Calculations on the Ge–Si bond oxidation reaction between GeH(OH)2-SiH3 (cluster representation of SiGe) and the aqueous H2O2/NH3 system (3 extra explicit H2O, preassociated etchant at 1 mol/L, multistep oxidation) with LC-ωPBE-D3(BJ)/SMD//B3LYP-D4 (remark: this method missed its lab check; the change with temperature is unreliable; ωB97M-V's barriers for Ge and SiGe are far above those from measured etch rates) yield a decadic logarithm of the Eyring–Polanyi rate per bond in s⁻¹ at 80 °C with the pre-formed etchant complex at 1 mol dm⁻³ of -0.9. Calculations on a Zn atom (with a share of the trapped electrons; neighbours O at 2.03, 2.06 and 2.06 Å; nearest metal Zn at 2.45 Å; 2.31 Å from the defect) at interstitial H (charge -1; as a hydroxyl; nearest metals Zn at 2.3 Å, Zn at 2.5 Å, Zn at 2.5 Å, Zn at 2.6 Å and Zn at 2.9 Å) in amorphous 1:1:4 indium-gallium-zinc oxide with LAK ΔSCF on r2SCAN geometries (remark: not checked against measurements; a learned potential made the glass; metals trap two of the electrons, and in HSE06 such forms are almost never as stable as charge +1; includes a lasting rearrangement of the glass; without the cell's charged background, about 0.2 eV higher per unit of positive charge) yield a Zn 2p BE shift vs. mean Zn BE of the defect-free film of 0.28 eV. Calculations on interstitial Ar (Ar_i) diffusion in TaN (P-6m2, No. 187) (resting configuration: Ar substituting for N, displaced N atom pushed off its site, minimum-diffusivity direction within the (001) plane) with r2SCAN + harmonic transition-state theory (remark: not checked against measurements; the small cell strains the interstitial, raising its energy; a lower, broken-up form of the interstitial isn't counted; the small cell strains the saddle, raising its energy; a lower path may have been missed; most of the impurity would be trapped at vacancies, so a measured diffusivity would be lower; reaching this path from the most stable site may cost more) yield a log10 diffusivity (m²/s, T = 100 °C) of -50.8, a log10 diffusivity (m²/s, T = 400 °C) of -31.2, a log10 diffusivity (m²/s, T = 800 °C) of -22.1, an effective activation energy of diffusivity, −k_B d(ln D)/d(1/T), at 400 °C of 3.26 eV and a log10 of the diffusion pre-exponential factor D_0 (m²/s) at 400 °C of -6.8. With HSE06, we obtain for a P vacancy near the interface of pseudomorphic In0.5Ga0.5As on InP(001) (5.2 Å into the InP from interface 1, at a site bonded to 4 In) (remark: one site in one model; one charge is only metastable; this method missed its lab check) a trap energy E_T − E_V for the +1/0 transition, with respect to the In0.5Ga0.5As valence band of 0.69 eV, a thermodynamic transition level (+1/0), energy below the conduction band edge of In0.5Ga0.5As of -0.17 eV, a trap energy E_T − E_V for the +1/0 transition, with respect to the InP valence band of 1.15 eV, a thermodynamic transition level (+1/0), energy below the conduction band edge of InP of 0.17 eV, a trap energy E_T − E_V for the +1/-1 transition, with respect to the In0.5Ga0.5As valence band of 0.59 eV and a thermodynamic transition level (+1/-1), energy below the conduction band edge of In0.5Ga0.5As of -0.08 eV. Calculations on an O atom (bonded to 3 Ga at 1.84 to 1.88 Å) (the lower in coupling of 2 such) in In-Ga-O in the amorphous phase (In:Ga at. ratio 1:5) (quenched, defect-free, sample ID 6) with r2SCAN (remark: such values missed their lab check; a learned potential made the glass) yield a C_Q(¹⁷O) of 5.43 MHz and a η_Q of 0.59. With PBEsol on HSE06 geometries, we obtain for Co_C in diamond (C) (charge -1, spin 1, about C3v symmetry, nucleus: C with 4 C at 1.51 to 1.55 Å, 2.6 Å from the atom with the most spin, mean of 3 alike) an isotropic HFCC for ¹³C of 4.79 MHz, a dipolar part of the ¹³C hyperfine interaction, (A∥ − A_iso)/2 of 0.88 MHz and a Voronoi spin population of the atom of 0.014 electrons. With ωB97M-V//ωB97X-D3(BJ), we obtain for the gas-phase dissociation Zr(OMe)4(NHMe2) → Zr(OMe)3(NHMe2) + OCH3 (remark: not checked against measurements) a dissociation energy at 0 K of 4.83 eV. Calculations on K on In's site in zinc-blende InP (F-43m) (charge -2, K relaxed off the site, no free-carrier scattering) with HSE06 (partly with r2SCAN force constants) + T-matrix and Boltzmann transport (remark: the same calculation in r2SCAN missed its lab check on dopants that give free carriers; the defect's scattering is probably a little low) yield a κ_lat(300 K) at a defect concentration of 1×10¹⁷ cm⁻³ of 70.2 W/mK, a κ_L at room temperature with 1 × 10¹⁸ defects/cm³ of 61.0 W/mK, a κ_ph (T = 300 K, n_def = 1 × 10¹⁹ cm⁻³) of 38.4 W/mK, a κ_latt(300 K) at a defect concentration of 1×10²⁰ cm⁻³ of 18.2 W/mK and a lattice part of the thermal conductivity at room temperature with 1 × 10²¹ defects per cm³ of 6.75 W/mK. With r2SCAN+rVV10, we obtain for the reaction SiH2Cl2(g) + H* → SiH2Cl* + HCl(g) (exchange with a surface group; the molecule's Cl atom bonds to the surface group's H atom, and the rest of the molecule stays on the surface) at a surface In atom on H-covered InN(0001) (H on three top atoms in four, 1.30 nm² cell) a ZPE contribution to the adsorption energy of the precursor state before reaction of 0.02 eV. With r2SCAN+rVV10 + harmonic transition-state theory on rescaled rev-vdW-DF2 geometries and vibrations, we obtain for inward diffusion of O at the Al/Ru-terminated RuAl(110) surface (the most weakly bound atom of an adsorbed layer of 5.3 O atoms/nm² (4 per cell), with the others left on the surface, from its most stable site on the surface to that up to 2.15 Å deep) (remark: not checked against measurements; the slab may have a lower magnetic state) a log₁₀[k(200 °C)/s⁻¹] of -6.0, a log₁₀[k(300 °C)/s⁻¹] of -2.7 and a log₁₀[k(400 °C)/s⁻¹] of -0.4. Calculations on an O atom (bonded to 2 Ga and 1 Zn at 1.84 to 1.97 Å) in Ga-Zn-O in the amorphous phase (Ga:Zn at. ratio 2:1) (quenched, defect-free, sample ID 8) with HSE06 on r2SCAN geometries (remark: such values missed their lab check; a learned potential made the glass) yield a C_Q(¹⁷O) of 5.34 MHz. With r2SCAN+rVV10, we obtain for the reaction ZrCp(NMe2)3 → Zr(C5H5)(NMe2)2* + NMe2* (dissociative adsorption) on bare Si(100), with buckled dimers (p(2×2)) (1.18 nm² cell) (remark: crowded by its periodic images) a Δμ_⊥ per cell (TS minus unreacted surface, positive toward vacuum) of 1.06 e Å, a Hirshfeld atomic charge q of the Zr reaction center at the transition state of 0.88 e and a Hirshfeld atomic charge q of the N reaction center at the transition state of -0.17 e. With PBEsol on HSE06 geometries, we obtain for Ge_La–Ge_La in hexagonal La2O3 (charge -1, spin 1/2, about C1 symmetry, nucleus: O with 1 Ge at 1.82 Å and 3 La at 2.55 to 2.63 Å, 1.82 Å from the atom with the most spin) (remark: this charge is never the stable one) a ¹⁷O Fermi contact term of -42.5 MHz, an anisotropic ¹⁷O hyperfine coupling constant b (A∥ = a + 2b) of -14.3 MHz, a ¹⁷O quadrupolar coupling constant C_Q of -4.61 MHz and a Voronoi spin population of the atom of 0.094 electrons. Calculations on an Al atom (in C4H10AlO; bonded to O and C, and to 2 O of the surface) of the adsorbed product of the step O-H* + AlMe2(OiPr) → O-AlMe(OiPr)* + CH4 on a-SiO2 (4.1 OH/nm²) (adsorbed at an areal density of 0.69/nm²) with r2SCAN on r2SCAN+rVV10 geometries (remark: one small patch, and a learned potential made the glass; the surface is metastable, as it has a lower form; the product may have lower forms) yield a ground-state Bader charge of Al of 2.42 e, a Bader charge of Al with the core hole (hole charge included) of 2.75 e and an extra electrons in the adsorbate's Bader volumes with the core hole relative to the ground state (overestimate of charge transfer) of 0.23. With r2SCAN+rVV10 on r2SCAN geometries, we obtain for one impact of a neutral 25 eV Ar atom on hydroxylated monoclinic HfO2(-111), with 2.3 terminal OH and 2.3 bridging OH per nm², after adding 6.1 HF per nm² (0° incidence, aim 0.1 Å from the highest Hf atom, line of flight 1.56 Å from H at +0.9 Å and 1.62 Å from H at +0.8 Å relative to the top, T_slab = 0 K, at the peak of the force on the projectile) (remark: not checked against measurements; one trajectory, not a mean) a potential energy V (zero for the slab at rest with the projectile far away) of 9.11 eV. Calculations on an O vacancy with added F (charge +1; 1.2 Å into the amorphous HfO2 from the interface; nearest its centre are F at 0.0 Å, Hf at 2.1 Å and Hf at 2.2 Å) in a stack of amorphous HfO2 on amorphous SiO2 with PBEsol on HSE06 geometries (remark: atoms' shifts narrowly missed their lab check; one small model of the interface; includes a wider rearrangement of the stack) yield a defect-induced Hf 4f BE shift in the initial-state approximation (one atom, 2.1 Å from the defect center) of 0.02 eV, a defect-induced Hf 4f BE shift in the initial-state approximation (one atom, 2.2 Å from the defect center) of 0.42 eV, a change in O 1s binding energy on introducing the defect (initial-state model, single atom, lower in value of 2 kinds of site 2.7 Å from the defect centre) of 0.05 eV, a defect-induced O 1s core-level binding energy shift (initial-state approximation, single atom at 2.7 Å from the defect centre, higher-valued of 2 groups there) of 0.35 eV, a defect-induced O 1s BE shift in the initial-state approximation (one atom, 2.8 Å from the defect center) of -0.23 eV and a defect-induced Hf 4f BE shift in the initial-state approximation (one atom, 2.9 Å from the defect center) of -0.01 eV.